crystal, symmetry, case, functional, remark, result
Sc₃FeGa₃Sn₂, P6̄2m, -, PBEsol+DMFT, -, largest screened d-shell local moment in the paramagnetic phase 0.279 Bohr magnetons; largest unscreened (instantaneous) d-shell local moment 1.747 Bohr magnetons; quasiparticle mass enhancement 1.115
Ti₂AlC MAX phase, -, "cadmium-on-titanium substitution (Cd_Ti), 1 out of 16", PBEsol, -, substitution energy E_sub 3.8 eV
In2CrTeO8, Cmmm, "(010) surface, 6.9 Å film", r²SCAN, -, largest local spin magnetic moment μ_spin 1.804 Bohr magnetons
TbTaO₄ (010) surface, C2/c, 5.5 Å thick, PBEsol, -, mean nearest-neighbour (NN) spacing 1.911 Å; film thickness measured between the outermost atomic centers 4.655 Å; minimum nearest-neighbour distance 1.846 Å
PdTeI₂, P2₁/m, "ultrathin sheet, 1 monolayer", r²SCAN+D3(BJ), -, E_form -0.4 eV atom⁻¹
Ba₃PbCa₄Te₈, I4/mmm, -, PET-OMat-S (machine-learned potential), -, GH 19.51 GPa; Hill-averaged Young's modulus 48.96 GPa; maximum zone-centre phonon frequency ω_max of the modelled cell 167.8 cm⁻¹; ΔE_mix vs. P4/mmm BaCaTe₂ and P4/mmm PbCaTe₂ 6.098 meV per atom; isotropic Poisson ratio (VRH) 0.255; aggregate compressional wave velocity VP 3.472 km/s
TaMoSi, Ima2, "(010) surface, 6.0 Å film", PBEsol, -, density of electronic states g(E) within roughly 0.2 eV on either side of the Fermi level 0.801 states/eV per atom
Y₄O, Pm3̄m, "nitrogen-on-oxygen substitution (N_O), 1 out of 8", r²SCAN+D3(BJ), -, substitution energy E_sub 2.8 eV
K2Cd2STe2, C2/m, -, HSE06, -, calculated largest spacing between adjacent energy levels near the Fermi level 2.330 eV; calculated energy gap between occupied and unoccupied states 2.330 eV
Zr₃GaO (100) surface, Cmcm, 6.9 Å thick, LDA, -, work function Φ 3.5 eV
KAg₂SbSe₄, I4̄2m, -, PBEsol, -, density of electronic states g(E) within roughly 0.4 eV on either side of the Fermi level 0.118 states/eV per atom
BaAuSn, P6̄m2, -, r²SCAN, doubtful: it relaxed to a cell whose proportions differ from the given one's by over 8%, density of electronic states g(E) within roughly 0.2 eV on either side of the Fermi level 0.650 states/eV per atom; mean Fermi speed 4.539 10⁵ m/s; GH 14.20 GPa; Hill-averaged Young's modulus 37.93 GPa; elastic modulus C11 86.34 GPa; elastic modulus C12 41.65 GPa
CsRb₂Au₃As₂, R3̄m, "neutral cesium monovacancy (V_Cs), supercell size: 32 atoms, reference: pure elements", r²SCAN, -, ΔEf 2.2 eV
Sc₅AlN₆, Pmmm, "neutral scandium monovacancy (V_Sc) (site 3 of 3), 48-atom supercell", r²SCAN, "doubtful: the moment doesn't fit the electron count, so bands are partly filled on this k-mesh", M_tot per cell 1.22 Bohr magnetons; largest local spin magnetic moment μ_spin 0.225 Bohr magnetons
Sr₂ZnWO₆ (100) surface, I4/m, 8.3 Å thick, HSE06, -, E_vac − E_CBM 2.6 eV
Cs₃CdH₅, I4/mcm, "neutral cadmium monovacancy (V_Cd), supercell size: 36 atoms, reference: pure elements", LDA, doubtful: it includes the strain energy of another functional's geometry, ΔEf 1.4 eV